| Crystal | Space group | Case | Theory | Result | expt. |
|---|---|---|---|---|---|
| Nb4ReN2 | I4/mmm, tetragonal | - | r²SCAN | mean atomic volume 13.4 Å^3/atom | - |
| AuGaTe2 | I-42d | (110) surface | r²SCAN | ionisation energy 4.99 eV | - |
| LaO(O2) | Cmcm | - | PBEsol, on the structure from r²SCAN+rVV10, of the electrons alone, at long wavelengths | double refraction 1.129; real part of the refractive index 2.958 | - |
| germanium disulfide | P42/nmc, tetragonal | - | HSE | calculated VBM–CBM gap 2.26 eV | GeS2 (phase not stated): band gap = 3.4 eV |
| YGeO2(AsO4) | P21/m | - | r²SCAN | net magnetization 0.00 μ_B/atom | - |
| CsKTi4V6O24 | R-3, rhombohedral | temperature: 300 | r²SCAN+U | maximum directional κL at 300 K from the r2SCAN+U phonon Boltzmann transport equation 1.36 W m-1 K-1; average lattice thermal conductivity of the isotopically pure crystal at 300 K (BTE, r2SCAN+U) 1.34 W m-1 K-1; four-phonon scattering fraction for heat-carrying modes at 300 K from the Boltzmann transport equation with r2SCAN+U 23.3 %; phonon mean free path at 50% cumulative lattice thermal conductivity at 300 K (BTE, r2SCAN+U) 1.4 nm; r2SCAN+U phonon thermal conductivity in the a direction at 300 K from Boltzmann transport theory 1.36 W m-1 K-1; b-axis lattice thermal conductivity κl at T = 300 K from Boltzmann transport theory at the r²SCAN+U level 1.36 W m-1 K-1 | - |
| lanthanum dicarbide | Immm, orthorhombic | (0 1 1) surface plane | r²SCAN+rVV10 | work function Φ 2.68 eV | - |
| copper molybdate-III | - | - | Boltzmann equation in the hybrid HSE06 | relative coherence contribution to the lattice thermal conductivity at 300 K (HSE06) 7.00 %; mean relative phonon linewidth at 300 K (HSE06) 2.2 % | - |